CuMgSr₂ (space group Cmmm) by HSE06 hybrid DFT -> DOS within ~0.4 eV of EF 0.728 states/eV per atom, frequency of the highest optical mode at Γ in the computed cell 162.8 cm^-1
AuCaP (space group P6₃/mmc) by SevenNet-l3i5 (machine-learned potential) -> softest optical mode frequency at q = 0 (negative if unstable) 48.19 cm^-1
Y3ScO (space group Pm-3m) by r2SCAN meta-GGA (remark: without LO-TO splitting) -> highest phonon wavenumber at q = 0 (without LO–TO splitting) 303 cm^-1
CuTa₂ (space group I4/mmm), in the unit cell of Ta₂Pt by GGA-PBEsol -> DOS within ~0.2 eV of EF 0.780 states/eV per atom, Fermi velocity averaged over the Fermi surface 4.593 10⁵ m/s
O₆SrV₂ (space group C2/m), ε_biax = +1.6% in the (010) plane by CHGNet 0.3.0+D3(BJ) (machine-learned potential) -> E_strained − E_unstrained 1.707 meV per atom, half-trace of the in-plane stress tensor (compression negative) 1.051 GPa
Mn₂YZn (space group R3m) by PBEsol+DMFT -> largest screened d-shell local moment in the paramagnetic phase 0.493 μB, maximum short-time (τ = 0) d-shell moment 2.117 μB, quasiparticle mass enhancement factor m*/mb 1.434
Al3GaP2AsSb (space group Pmm2) by GFN1-xTB (tight binding) -> shear modulus (VRH average) 30.22 GPa, Young's modulus E in the Hill approximation 79.19 GPa, frequency of the highest optical mode at Γ in the computed cell 402.1 cm^-1, mixing energy relative to Ga₄P₂AsSb and Al₄P₂AsSb in the Pmm2 structure -27.30 meV per atom, Poisson's ratio from the Hill-averaged bulk and shear moduli 0.310, Vickers hardness (empirical model) 4.564 GPa
Cd₂Zn (space group Fm3̄m) by optB88-vdW (remark: doubtful) -> DOS within ~0.2 eV of EF 0.361 states/eV per atom, Fermi velocity averaged over the Fermi surface 12.46 10⁵ m/s
Cu₂GeHgSSe₂Te (space group P1) by r2SCAN meta-GGA -> volume 23.6 Å3/atom
ordered In₀.₇₅Ga₀.₂₅As₀.₂₅Sb₀.₇₅ (space group R3m) by GGA-PBEsol -> E_form -0.09 eV/atom
InTe (space group P3̄m1) by r²SCAN+D3(BJ) -> softest optical mode frequency at q = 0 (negative if unstable) 34.31 cm^-1
InO₃Sn (space group P3̄1m) by r²SCAN+D3(BJ) -> E_form -1.61 eV/atom
F₅K₂MoO (space group I4mm) by r²SCAN+D3(BJ)-ATM -> magnetic moment 0.11 μ_B/atom
ClH₂S₂Y (space group P2₁/m) by AM05 -> E_form -1.30 eV/atom
ordered PtS₁.₂₅Se₀.₇₅ (space group Pm) by r²SCAN+D3(BJ) (remark: without LO-TO splitting) -> highest phonon wavenumber at q = 0 (without LO–TO splitting) 344 cm^-1
As₂In₅NP₂ (space group R3m), ε_biax = -0.8% in the (0001) plane by GFN1-xTB (tight binding) -> volume 24.7 Å3/atom
V2CGe (space group R-3m) by DFT-LDA -> E_form -0.48 eV/atom
In2Al3Sb5 (space group R3m) by r2SCAN meta-GGA -> softest optical mode frequency at q = 0 (negative if unstable) 29.41 cm^-1
Au₅NiPd₂ (space group C222) by HISS -> DOS within ~0.4 eV of EF 0.349 states/eV per atom
AlMoTi₂ (space group P4/mmm) by SCAN+rVV10 -> E_form -0.38 eV/atom
ErPdSn (space group P6̄2m) by GGA-PBEsol -> D_calc 10.30 g/cc, average nearest-neighbor distance 2.851 Å, cell length a 7.534 Å, length of lattice vector c 3.860 Å, ⟨dNN⟩ (Er site, 11-fold coordination) 3.143 Å [experiment: a = 7.43, c = 3.94 Å (Fe2P type)]
AlCd₂NaSSe₃ (space group Cm) by MACE-MPA-0+D3(BJ) (machine-learned potential) -> E_form -0.85 eV/atom
C₃Hf₂NV₂ (space group Pmmm), in the unit cell of Hf₂Ta₂C₃N by BEEF-vdW -> DOS within ~0.2 eV of EF 0.445 states/eV per atom
Ba₂O₆PtTi (space group Fm3̄m) by r2SCAN meta-GGA -> volume 12.9 Å3/atom
MAX-phase CGaV₂, (0001) biaxial strain, ε∥ = +3%, ε⊥ = 0 by r2SCAN meta-GGA -> softest optical mode frequency at q = 0 (negative if unstable) 91.46 cm^-1
Cd₂GaKSe₄ (space group I4̄) by GGA-PBEsol (remark: without LO-TO splitting) -> highest phonon wavenumber at q = 0 (without LO–TO splitting) 226 cm^-1
YPdP (space group P63/mmc) by DFT-LDA -> DOS within ~0.2 eV of EF 0.374 states/eV per atom
CNb₂ (space group P3̄m1) by PBEsol+DMFT -> largest screened d-shell local moment in the paramagnetic phase 0.047 μB, maximum short-time (τ = 0) d-shell moment 1.682 μB, quasiparticle mass enhancement factor m*/mb 1.078
ordered Sc₂Se₂Te₀.₅S₀.₅ (space group C2/m) by GGA-PBEsol (remark: doubtful) -> low-frequency dielectric constant 25.8
KNa₂OPS₃ (space group Cm) by GGA-PBEsol -> B0 25 GPa
N₂Zn₃ (space group R3̄c) by r2SCAN meta-GGA -> D_calc 6.618 g/cc, average nearest-neighbor distance 2.012 Å, cell length a 5.268 Å, length of lattice vector c 14.04 Å, ⟨dNN⟩ (Zn site, 4-fold coordination) 2.110 Å [experiment: N2Zn3 (cubic, Ia-3): density 6.22 g/cm³ (298 K)]
In₂S₂ScTe₂ (space group Cm) by r2SCAN meta-GGA -> DOS within ~0.4 eV of EF 0.301 states/eV per atom, frequency of the highest optical mode at Γ in the computed cell 265.6 cm^-1, mixing energy relative to Sc₃Te₂S₂ and In₃Te₂S₂ in the C2/m structure 32.42 meV per atom